## hexagonal perovskite Ba5O15Ta4
r2SCAN meta-GGA results
density: 7.94 g cm⁻³
signed distance to the hull of all other phases (positive above): -41 meV atom⁻¹
cohesive energy: 6.84 eV/atom

## Y3Ni2Be3Si3 [Imm2]
r2SCAN meta-GGA results
density: 4.70 g cm⁻³
signed distance to the hull of all other phases (positive above): 59 meV atom⁻¹
cohesive energy: 4.92 eV/atom
DOS at the Fermi level: 0.50 per eV per atom

## ZnIn2GeN4 [I-42m]
r2SCAN+rVV10 results
density: 6.62 g cm⁻³
signed distance to the hull of all other phases (positive above): 45 meV atom⁻¹
cohesive energy: 4.01 eV/atom

## NbSe4Tl3 [I-43m]
r2SCAN+rVV10 results
density: 6.99 g cm⁻³
signed distance to the hull of all other phases (positive above): -43 meV atom⁻¹
cohesive energy: 3.76 eV/atom

## Be2F8LiNa3 [C2/c]
DFT (PBEsol) results
density: 2.64 g cm⁻³

## LaMn [Pm-3m]
r2SCAN meta-GGA results
density: 5.85 g cm⁻³
signed distance to the hull of all other phases (positive above): 74 meV atom⁻¹
cohesive energy: 3.52 eV/atom
DOS at the Fermi level: 0.81 per eV per atom

## BrHMgO [P6_3mc]
r2SCAN+rVV10 results
density: 3.62 g cm⁻³
signed distance to the hull of all other phases (positive above): 60 meV atom⁻¹
cohesive energy: 3.93 eV/atom

## Ba3IrN3 [P6_3/m]
r2SCAN meta-GGA results
density: 6.71 g cm⁻³
signed distance to the hull of all other phases (positive above): 55 meV atom⁻¹
cohesive energy: 4.55 eV/atom
DOS at the Fermi level: 0.46 per eV per atom

## As4B2BeSi [I-4]
r2SCAN meta-GGA results
density: 4.60 g cm⁻³
signed distance to the hull of all other phases (positive above): 77 meV atom⁻¹
cohesive energy: 4.16 eV/atom

## AsGe4In4P3Si4 [Cm]
r2SCAN+rVV10 results
density: 4.57 g cm⁻³
signed distance to the hull of all other phases (positive above): 28 meV atom⁻¹
cohesive energy: 3.89 eV/atom

## C3Cl2Nb4 [P-3m1]
r2SCAN+rVV10 results
density: 6.28 g cm⁻³
signed distance to the hull of all other phases (positive above): 33 meV atom⁻¹
cohesive energy: 6.81 eV/atom
DOS at the Fermi level: 0.28 per eV per atom

## FeO4RbSi [P2_1]
r2SCAN+U+rVV10 results
density: 3.54 g cm⁻³
signed distance to the hull of all other phases (positive above): -6 meV atom⁻¹

## S5SeTi3 [Pmn2_1]
r2SCAN+rVV10 results
density: 3.59 g cm⁻³
signed distance to the hull of all other phases (positive above): 30 meV atom⁻¹
cohesive energy: 5.10 eV/atom

## As3LiSi3 [Pbam]
r2SCAN+rVV10 results
density: 3.31 g cm⁻³
signed distance to the hull of all other phases (positive above): 17 meV atom⁻¹
cohesive energy: 3.85 eV/atom

## Ir8Si5 [Pm-3m]
r2SCAN meta-GGA results
density: 15.18 g cm⁻³
cohesive energy: 6.81 eV/atom
DOS at the Fermi level: 0.281 per eV per atom

## CuPSe2TeTl [P2_1/c]
r2SCAN meta-GGA results
density: 5.82 g cm⁻³
signed distance to the hull of all other phases (positive above): 35 meV atom⁻¹
cohesive energy: 3.02 eV/atom

## HgMn2NiO6 [Cmcm]
r2SCAN+U results
density: 6.38 g cm⁻³
signed distance to the hull of all other phases (positive above): 56 meV atom⁻¹

## Ba13Sn5Te12 [P-3m1]
DFT (PBEsol) results
density: 5.46 g cm⁻³
signed distance to the hull of all other phases (positive above): 25 meV atom⁻¹
DOS at the Fermi level: 0.07 per eV per atom

## NaSrCaGeN3 [C2/m]
r2SCAN meta-GGA results
density: 4.13 g cm⁻³
signed distance to the hull of all other phases (positive above): -1 meV atom⁻¹
cohesive energy: 4.02 eV/atom

## Au3In5La2 [Cmc2_1]
r2SCAN meta-GGA results
density: 9.98 g cm⁻³
signed distance to the hull of all other phases (positive above): -4 meV atom⁻¹
cohesive energy: 3.69 eV/atom
DOS at the Fermi level: 0.42 per eV per atom

## Ca2NiO4 [Pbam]
r2SCAN meta-GGA results
density: 4.17 g cm⁻³
signed distance to the hull of all other phases (positive above): 81 meV atom⁻¹
cohesive energy: 5.10 eV/atom

## Sb2Te3 [C2/m]
r2SCAN+rVV10 results
density: 6.25 g cm⁻³
signed distance to the hull of all other phases (positive above): -31 meV atom⁻¹
cohesive energy: 2.75 eV/atom
measured: Sb2Te3 (R-3m): cohesive energy 2.53 eV per atom (heats of formation); Sb2Te3 (tetradymite, R-3m): density 6.44 g/cm³

## LiSnTe3Y [Imm2]
r2SCAN+rVV10 results
density: 5.51 g cm⁻³
signed distance to the hull of all other phases (positive above): 37 meV atom⁻¹
cohesive energy: 3.90 eV/atom

## karrooite (MgTi2O5) [Cmcm], no spin
r2SCAN+U results
density: 3.64 g cm⁻³
measured: MgTi2O5 (Cmcm): density 3.66 g/cm³

## B4P4Zn [R3m]
r2SCAN meta-GGA results
density: 3.45 g cm⁻³
signed distance to the hull of all other phases (positive above): 184 meV atom⁻¹
cohesive energy: 4.67 eV/atom
DOS at the Fermi level: 0.17 per eV per atom

## S3Se3Te2W4 [R3m]
r2SCAN+rVV10 results
density: 8.68 g cm⁻³
signed distance to the hull of all other phases (positive above): 29 meV atom⁻¹
cohesive energy: 5.23 eV/atom

## CuPt-ordered InGaP2 [R3m]
r2SCAN meta-GGA results
density: 4.45 g cm⁻³
signed distance to the hull of all other phases (positive above): 42 meV atom⁻¹
cohesive energy: 3.41 eV/atom

## As2Hg [P6_3/mmc]
optB86b-vdW results
density: 7.38 g cm⁻³
DOS at the Fermi level: 0.11 per eV per atom

## B9In4Se9 [P-1]
r2SCAN meta-GGA results
density: 3.68 g cm⁻³
signed distance to the hull of all other phases (positive above): 129 meV atom⁻¹
cohesive energy: 4.28 eV/atom

## BIr2 [P6_3/mmc]
DFT (PBEsol) results
density: 18.73 g cm⁻³
signed distance to the hull of all other phases (positive above): 23 meV atom⁻¹
DOS at the Fermi level: 0.56 per eV per atom

## Au3SbSn2 [P6_3/mmc]
r2SCAN+rVV10 results
density: 11.47 g cm⁻³
signed distance to the hull of all other phases (positive above): 22 meV atom⁻¹
cohesive energy: 3.61 eV/atom
DOS at the Fermi level: 0.44 per eV per atom

## Ca2MoO12Re2 [C2/c]
r2SCAN meta-GGA results
density: 5.06 g cm⁻³
signed distance to the hull of all other phases (positive above): 25 meV atom⁻¹
cohesive energy: 5.82 eV/atom